{"compound": "beta-Si3N4", "system": "C interstitial defect (C_i), charge -1, spin 1/2, about Cs symmetry, nucleus: N with 1 C at 1.47 Å and 1 Si at 1.90 Å, part of the defect and with the most spin", "method": "DD-PBE0 on HSE06 geometries", "isotropic ¹⁴N hyperfine coupling a [MHz]": 25.6, "axial ¹⁴N hyperfine coupling b (A∥ = a + 2b) [MHz]": 39.6, "quadrupole coupling eQVzz/h of ¹⁴N [MHz]": -5.22, "net spin on the atom (in its Voronoi cell) [electrons]": 0.805}